Computed values

intermetallic Ti₃In₂ (space group R3̄m, rhombohedral) by DFT (r2SCAN) (remark: doubtful) => density of states within about 0.2 eV of the Fermi level 0.693 states/eV per atom, spin polarisation near the Fermi level -28.70 %, largest spin moment on one atom 1.060 μB